First-principles data

Zn3HgBeTe5 [No. 44] was studied in PBEsol (remark: without LO-TO splitting), where its maximum zone-center phonon frequency (no LO-TO splitting) equals 449 cm⁻¹.

NiNb2Ge2 [No. 12] was studied in PET-OMat-S (machine-learned potential) (remark: without LO-TO splitting), where its maximum zone-center phonon frequency (no LO-TO splitting) equals 316 cm⁻¹.

Within PBEsol, In2Cs2As2O [No. 12] (remark: without LO-TO splitting) is found to have a maximum zone-center phonon frequency (no LO-TO splitting) of 560 cm⁻¹.

Within PBEsol, Li2RbSbBr6 [No. 148] (remark: without LO-TO splitting) is found to have a maximum zone-center phonon frequency (no LO-TO splitting) of 269 cm⁻¹.

GaSrBa2 [No. 123] was studied in PBEsol (remark: without LO-TO splitting), where its maximum zone-center phonon frequency (no LO-TO splitting) equals 106 cm⁻¹.

ZnAgZr4 [No. 123] was studied in MACE-MPA-0 (machine-learned potential) (remark: without LO-TO splitting), where its maximum zone-center phonon frequency (no LO-TO splitting) equals 188 cm⁻¹.

ScLuLa2O6 [No. 187] was studied in SevenNet-0 (machine-learned potential) (remark: without LO-TO splitting), where its maximum zone-center phonon frequency (no LO-TO splitting) equals 656 cm⁻¹.

Within PBEsol, Rh8Pd [I4/mmm] (remark: without LO-TO splitting) is found to have a maximum zone-center phonon frequency (no LO-TO splitting) of 234 cm⁻¹.